First-principles data

Task: estimate the DFT-HSE06 result for a missing indium atom in bixbyite In₂O₃ (charge 0, spin 1/2, on the In site with 6 O at a mean 2.19 Å, about C2 symmetry, nucleus: In with 6 O at 2.13 to 2.47 Å, 2.47 Å from the atom with the most spin, mean of 2 alike) (remark: the isotropic part lacks core polarization).
Answer: isotropic hyperfine coupling constant a_iso for ¹¹⁵In -31.4 MHz and axial hyperfine parameter b for indium-115 (with A∥ = a + 2b) 0.61 MHz